Calculated properties

Formula, Space group, Case, Theory, Remark, Result, experimental value
CsCuSe, Cmcm, +1.2% uniaxial strain along [100], DFT (LDA), -, volume 34 Å³ per atom, -
CsNa₂Bi, Pmmn, under 1.5 GPa pressure, PET-OMAD-S (machine-learned potential), doubtful: the result may have an error that comes from the set-up or the analysis, lowest q = 0 optical phonon frequency ν_opt (minus sign if imaginary) 62.11 cm^-1, -
HfMnAu₄, P4/mmm, -, vdW-DF, -, density of states within about 0.2 eV of the Fermi energy 0.425 states/eV per atom; spin polarization around the Fermi energy 9.89 %; largest single-site spin moment (m_max) 4.116 μ_B, -
lanthanum copper oxysulfide (LaCuOS), Cmme, -, hybrid DFT (HSE06), -, calculated bandgap 2.4 eV, "LaCuOS (ZrCuSiAs type, P4/nmm): band gap 3.1 eV"
Zr₂AgAuZn₂, P6̄m2, -, SOGGA, without LO-TO splitting, highest optical phonon frequency at Γ 235 cm^-1, -
MgCd₂HgTe₄, P3m1, -, PET-MAD-S 1.6+D3(BJ) (machine-learned potential), -, bulk elastic modulus 40 GPa, -
TaPd, P4/mmm, -, hybrid DFT (HSE06), -, ΔH_f -0.4 eV/atom, -
Mg₃Nb₂O₈, C2/m, "under uniaxial strain of -4.5% in the [001] direction, other dimensions fixed", DFT (PBEsol), -, lowest q = 0 optical phonon frequency ν_opt (minus sign if imaginary) 121.8 cm^-1, -
Rb₂Li₂SnO₄, C2/m, -, DFT (PBEsol), -, average electron effective mass 0.38 m₀, -
MnPd₂In, Fm3̄m, under 5 GPa pressure, PBEsol+DMFT, -, largest persistent d-electron local moment in the paramagnet 3.973 μ_B; largest instantaneous d-electron local moment 4.055 μ_B, -
MgCdSSe, P3m1, under biaxial strain of +1% in the (0001) plane, DFT (PBEsol), -, lowest q = 0 optical phonon frequency ν_opt (minus sign if imaginary) 27.40 cm^-1, -
Sc₂InAlN₄, R3̄m, "ε_[0001] = +2%, uniaxial", hybrid DFT (HSE06), -, calculated bandgap 2.6 eV, -
Al₅AsSb₄, R3m, -, HSE03, -, calculated lowest direct bandgap 0.903 eV, -
Li2MgZnAs2, P-4m2, -, DFT (PBEsol), -, a 4.254 angstrom; lattice parameter c 6.021 angstrom; density 3.863 g/cm3; average nearest-neighbour interatomic distance 2.594 angstrom, -
ZrAuIn, P63mc, -, PET-OMat-S (machine-learned potential), -, stiffness matrix element C44 46.61 GPa; Hill-averaged Poisson ratio 0.308; longitudinal wave velocity of the polycrystalline aggregate 3.732 km/s; polycrystalline transverse sound velocity 1.966 km/s; Debye temperature from elastic wave velocities 236.4 K, -
PZT 50/50 (Pb₂ZrTiO₆), Cm, under biaxial strain of -4.5% in the (010) plane, MACE-MPA-0 (machine-learned potential), -, volume 14 Å³ per atom, -